First-principles data

* H grain-boundary diffusion in the Σ = 11 (113)[1-10] symmetric tilt GB of FCC Ag: DFT (PBEsol) (remark: the same calculation in r2SCAN missed its lab check) H interstitial migration barrier along [1-10] 0.20 eV, H interstitial migration barrier along [33-2] 0.25 eV
* H diffusion in the fcc Ir matrix, away from grain boundaries: DFT (r2SCAN) (remark: this method missed its lab check) interstitial H migration barrier 0.30 eV